Computed values

amorphous Al2O3 with 7.2 OH/nm², reaction O-[C6H15Si]* + MoCl5 → O-MoCl4* + [C6H15Si]Cl at a full inhibitor layer of butyl(dimethylamino)dimethylsilane (bound by SiMe2(nBu)(NMe2) + H* → SiC6H15* + C2H7N; 2.7 per nm²), slab cell with a surface area of 1.11 nm² / optB88-vdW//r2SCAN+rVV10 (remark: not checked against measurements; one patch of a glass that a learned potential made; the slab has a lower form) / reaction energy (from the separated reactants to the adsorbed products): -0.20 eV
scission of surface-bound CCO into surface-bound CO and a carbon adatom on Mo(321) / r2SCAN+rVV10//rev-vdW-DF2 (remark: not checked against measurements) / reaction energy (each species adsorbed separately): 0.06 eV
loss of one H atom from adsorbed CH3NH to the surface, forming CH3N* and H*, on Al-terminated Al3Ti(110) / rev-vdW-DF2 (remark: not checked against measurements) / reaction energy (each species adsorbed separately): -0.14 eV
amorphous SiO2 with 4.1 OH/nm², reaction Ru(chd)(CO)3 → Ru(chd)(CO)2* + CO (Ru(chd)(CO)3 = tricarbonyl(1,3-cyclohexadiene)ruthenium) at a full inhibitor layer of trimethoxy(propyl)silane (bound by Si(nPr)(OMe)3 + H* → SiC5H13O2* + CH4O; 2.8 per nm²), less one molecule per cell,, slab cell with a surface area of 1.45 nm² / optB88-vdW//r2SCAN+rVV10 (remark: not checked against measurements; one patch of a glass that a learned potential made; the separated products may be too high; the slab has a lower form) / reaction energy (from the separated reactants to the separated products): 0.57 eV